Computed values

| formula | space group | functional | remark | electron effective mass [electron masses] |
|---|---|---|---|---|
| ZrTiO4 | Pmmm | rSCAN | doubtful | 0.95 |